orthorhombic NiCo(011) (No. 51) / r2SCAN / E_surf: 2.41 J/m^2
cristobalite silicon(IV) oxide(112) (No. 92) / r2SCAN / E_surf: 1.71 J/m^2 [experiment: SiO2 (phase not stated): mean surface energy 0.287 J/m² (surface free energy in vacuo)]
WC-type ruthenium monoboride(21-30) / r2SCAN / E_surf: 3.11 J/m^2
tetragonal PdZr4Si(221) (No. 124) / r2SCAN / E_surf: 1.97 J/m^2